Simulation summary

Crystal	Space group	Case	Theory	Remark	Result
MgYPt2	P4/mmm, #123	-	r2SCAN	doubtful: it relaxed to a cell whose proportions differ from the given one's by over 8%	V/N 18.4 Å³/atom
BNbO4(1 1 0) surface	F-43m, #216	5.4 Å thin film	PBEsol	-	specific surface energy 2.04 J m-2
PbMn2Cl6	P-31m	(11-20) surface, 9.7 Å film	HSE12s	-	ionization potential (IP) 7.68 eV
In6P2As3Sb	P1, #1	Sb(As)^× (site 1 of 3), 24-atom supercell, elemental reference states	r2SCAN+SOC	doubtful: it includes the strain energy of another functional's geometry	E_form 0.50 eV
MnP-type platinum silicide(1 1 0) surface	-	7.6 Å thin film	GAM	-	mean density of states in a window of roughly ±0.2 eV centred on E_F 0.372 states/eV per atom
RuRh2Pd(11-20) surface	R-3m, #166	6.7 Å thin film	PBEsol	-	calculated bandgap energy 0.00 eV
Na2TiO3(0 0 1) surface	C2/c, #15	5.0 Å thin film	HSE06	-	specific surface energy 0.79 J m-2
ZrTa3Ir4Si4	Pm	Mn substituting for Ta (next to 6 Ir, 5 Si and 4 Ta), 1 in 6	PBEsol	-	substitution energy E_sub 1.56 eV